Simulation summary

CsNaSn2Sb2 (R-3m) | strained cells' stresses (r2SCAN+rVV10) | longitudinal (P-wave) modulus fed into AMSET 47 GPa
ZrNBr (R-3m) | r2SCAN | shear elastic modulus 18 GPa | Young's modulus 48 GPa